Computed values

[r²SCAN+rVV10] RbYTe2 [P6_3/mmc, #194]: rubidium phonon band centre = 76 cm⁻¹, yttrium phonon band centre = 128 cm⁻¹, tellurium phonon band centre = 95 cm⁻¹
[r²SCAN] tetragonal scheelite lutetium orthoniobate: percent a-axis strain at 1% volumetric strain = 0.27, linear strain along c (%) per 1% increase in volume = 0.46